Calculated properties

V3Mo8 (#12); r2SCAN; density of states within about 0.4 eV of the Fermi level: 0.542 states/eV per atom
La6In2N (#225), As at the N position, 1 in 4; LDA; density of states within about 0.4 eV of the Fermi level: 1.004 states/eV per atom
La5Sn3O (#193), Bi at the Sn position, 1 in 12; LDA; density of states within about 0.4 eV of the Fermi level: 0.655 states/eV per atom
TaIrCoAl (P4mm), Hf substituting for Ta, 1 in 8; r2SCAN; density of states within about 0.4 eV of the Fermi level: 0.587 states/eV per atom